crystal	case	theory	remark	infrared intensity (per cell, field normal to the surface) [km/mol]
α-cristobalite SiO2(101) with 4.9 single silanols per nm²	band of the symmetric Si-C stretch of CH3 bonded to Si (mixed with the symmetric Si-O stretch of O bonded to two Si; one mode per cell) at the reacting site before the step O-SiMe3* + Sn(NMe2)4 → O-Sn(NMe2)3* + SiMe3(NMe2) (earlier: SiMe3(NMe2) binds at O-H and loses NMe2 as HNMe2), 1.6 nm² cell	GGA-PBEsol	not checked against measurements; less sure, as it couples to atoms that were held	5.7
clean Ru(0001) surface	band of the C-H stretch of CH bonded to two C and Ru (4 modes per cell) at the reacting site after the step C5H5* → C5H4* + H* (earlier: Cp is adsorbed alone), 1.0 nm² surface cell	GGA-PBEsol	not checked against measurements; the product may have lower forms	0.1
clean Mo(110) surface	band of the umbrella of CH3 bonded to C (one mode per cell) at the reacting site after the step Pt(MeCp)Me3 → Pt(MeCp)Me2* + Me*, 1.1 nm² surface cell	r²SCAN+rVV10	not checked against measurements; other bonds also changed, which the equation doesn't show; the product may have lower forms	0.4
TiN(111), with a full layer of O in the places of the next N, and H on one O in three	band of the symmetric Ti-O stretch of O bonded to three Ti (mixed with the symmetric Ti-O stretch of OH bonded to three Ti; the higher in wavenumber of 2 such; one mode per cell), 0.9 nm² cell	rev-vdW-DF2	not checked against measurements; an idealized termination	81
bare La2O3(0001) in its hexagonal phase	band of the umbrella of CH3 bonded to N (mixed with the antisymmetric deformation of CH3 bonded to N; 2 modes per cell) at the reacting site after the step SiMe3(NMe2) → SiMe3* + NMe2*, 1.2 nm² surface cell	GGA-PBEsol	not checked against measurements; the product may have lower forms	0.3
β-Si3N4(0001) (NH2: 6.0 nm⁻², NH: 6.0 nm⁻²)	band of the Si-N stretch of NH2 bonded to Si (2 modes per cell) at the reacting site after the step N-H* + HfCp(NMe2)3 → N-Hf(C5H5)(NMe2)2* + HNMe2, 1.5 nm² surface cell	r²SCAN+rVV10	not checked against measurements; the product may have lower forms	2.0
clean Si(111)-(2×2) adatom surface	band of the Si-B stretch of BH2 bonded to Si (one mode per cell) at the reacting site after the step BH3(g) → BH2* + H* (at an adatom and the nearest rest atom (bare Si and bare Si)), 1.5 nm² surface cell	r²SCAN+rVV10	not checked against measurements; the product may have lower forms	1.4
aminated monoclinic HfO2(001) with surface densities of 3.8 bridging NH2/nm² and 3.8 bridging OH/nm²	band of the Hf-O stretch of O bonded to Hf and Mo (mixed with the antisymmetric Hf-N stretch of NH bonded to two Hf and Mo; the higher in wavenumber of 2 such; one mode per cell) at the reacting site after the step N-H* + MoO2Cl2 → N-MoO2Cl* + HCl, 1.1 nm² surface cell	GGA-PBEsol	not checked against measurements; the product may have lower forms; less sure, as it couples to atoms that were held	0.0